Computed values

* tetragonal AgFeI4 in I-4, No. 82, substitutional selenium impurity at the iodine site (Se_I), 5% Se: r²SCAN (remark: not the ground state) calculated largest eigenvalue gap in the neighborhood of the Fermi level 0.342 eV, calculated energy separation between the highest filled and lowest empty states 0.342 eV